r2SCAN+rVV10 gives Cu(001) on N-ended TaN(11−21) (ε-TaN structure) a work of separation of 2.49 J/m², a work of adhesion (at most twice the metal's surface energy) of 2.49 J/m², a contact angle of 76 degrees and a spacing of 1.40 Å.